{"formula": "Au3CuIn", "sg": "Pmmn, orthorhombic", "case": "(1 0 0) slab, 8.3 Å slab", "xc": "MS-B86bl", "vacuum work function [eV]": 4.43}
{"formula": "HfZr2MoN4", "sg": "P3m1, trigonal", "case": "Nb dopant on a Hf site (Nb_Hf), 1/4 substitution", "xc": "PBEsol", "density of states within about 0.4 eV of the Fermi energy [states/eV per atom]": 0.471}
{"formula": "TaPdCu4", "sg": "F-43m, cubic", "xc": "HISS", "density of states within about 0.4 eV of the Fermi energy [states/eV per atom]": 0.346}
{"formula": "Ba3AuAg3", "sg": "C2/m, monoclinic", "case": "(0 0 1) slab, 15.9 Å slab", "xc": "r2SCAN", "vacuum work function [eV]": 2.44}
{"formula": "BaNiGe2", "sg": "R-3m", "case": "(11-20) surface, 8.1 Å film", "xc": "HSEsol+SOC", "remark": "doubtful: it includes the strain energy of another functional's geometry", "surface energy γ [J m⁻²]": 0.83}
{"formula": "Hf2VS6", "sg": "R-3, rhombohedral", "case": "freestanding sheet, layer count 2", "xc": "PBEsol+DMFT", "maximum dynamically screened moment of a d shell in the paramagnetic state [μ_B]": 1.081, "largest unscreened (instantaneous) d-shell local moment [μ_B]": 1.907, "mass enhancement factor": 2.023}
{"formula": "HfZrPd4In2", "sg": "P-6m2, hexagonal", "case": "neutral native Zr interstitial (Zr_i), 32-site supercell", "xc": "HSE06", "density of states within about 0.4 eV of the Fermi energy [states/eV per atom]": 0.408}
{"formula": "BaSn2O3", "sg": "C2/c, monoclinic", "case": "(1 1 0) slab, 5.0 Å slab", "xc": "HISS+SOC", "computed lowest direct band-gap energy E_dir [eV]": 2.779}
{"formula": "HfAu4Ga", "sg": "Cmmm, orthorhombic", "xc": "r2SCAN", "density of states within about 0.2 eV of the Fermi energy [states/eV per atom]": 0.235}
{"formula": "Sr3In3SnGe2H3", "sg": "R3", "xc": "PBEsol", "polycrystalline longitudinal sound velocity [km s⁻¹]": 3.940, "polycrystalline shear wave velocity [km s⁻¹]": 2.381, "θ_D from elastic constants [K]": 279.9}
{"formula": "Co3CuN", "sg": "Pm-3m", "case": "neutral Cu vacancy, 35-atom cell, from the pure elements", "xc": "r2SCAN", "remark": "doubtful", "defect formation enthalpy ΔH_f [eV]": 0.91}
{"formula": "NiV2O6", "sg": "C2/c, monoclinic", "case": "(0 0 1) slab, 10.6 Å slab", "xc": "mBEEF", "largest local magnetic moment (spin contribution) [μ_B]": 1.672}
{"formula": "ordered ZnS0.1Te0.9", "sg": "P1, triclinic", "case": "neutral Te vacancy (V_Te) (site 5 of 9), 40-site supercell", "xc": "GW (G0W0 from r²SCAN)", "computed max. energy gap near E_F [eV]": 1.770, "computed occupied-unoccupied gap [eV]": 1.770}
{"formula": "ZrS2Br2", "sg": "C2/m, monoclinic", "case": "freestanding sheet, layer count 2", "xc": "HISS", "EA [eV]": 4.27}
{"formula": "ZnAl5S8", "sg": "F-43m, cubic", "case": "P dopant on a S site (P_S) (next to 3 Al and 1 Zn), 1/32 substitution", "xc": "LDA", "remark": "doubtful: it includes the strain energy of another functional's geometry", "substitutional energy [eV]": 0.82}
{"formula": "Sc2FeAu", "sg": "P4/mmm, tetragonal", "case": "neutral Fe vacancy (V_Fe), 32-site supercell", "xc": "r²SCAN+rVV10", "density of states within about 0.4 eV of the Fermi energy [states/eV per atom]": 0.514}